| crystal | space group | method | result |
|---|---|---|---|
| Sc6Ag5Ga | Cmmm | r2SCAN | mean Bader charge on scandium atoms 1.53 e; mean Bader charge on silver atoms -1.52 e; mean Bader charge on gallium atoms -1.59 e |
| K2BiSbS4 | P2/m | r²SCAN+rVV10 | mean Bader charge on potassium atoms 0.80 e; mean Bader charge on bismuth atoms 1.38 e; mean Bader charge on antimony atoms 1.30 e; mean Bader charge on sulfur atoms -1.07 e |
| K3TcO5 | P3121 | r2SCAN | mean Bader charge on potassium atoms 0.86 e; mean Bader charge on technetium atoms 2.64 e; mean Bader charge on oxygen atoms -1.05 e |
| ZrNiAuAl | P-6m2 | r2SCAN | mean Bader charge on zirconium atoms 1.72 e; mean Bader charge on nickel atoms -1.35 e; mean Bader charge on gold atoms -1.94 e; mean Bader charge on aluminum atoms 1.57 e |
| K3Y2HfS6 | C2/m | r2SCAN | mean Bader charge on potassium atoms 0.80 e; mean Bader charge on yttrium atoms 1.96 e; mean Bader charge on hafnium atoms 2.17 e; mean Bader charge on sulfur atoms -1.41 e |
| Ti4FeGe3 | I4/mcm | r2SCAN | mean Bader charge on titanium atoms 1.13 e; mean Bader charge on iron atoms 0.05 e; mean Bader charge on germanium atoms -1.52 e |
| MgRuIr6 | P4/mmm | r2SCAN | mean Bader charge on magnesium atoms 1.64 e; mean Bader charge on ruthenium atoms 0.45 e; mean Bader charge on iridium atoms -0.35 e |
| Sb2Te2O7 | C2/m | r²SCAN+rVV10 | mean Bader charge on antimony atoms 1.99 e; mean Bader charge on tellurium atoms 2.42 e; mean Bader charge on oxygen atoms -1.26 e |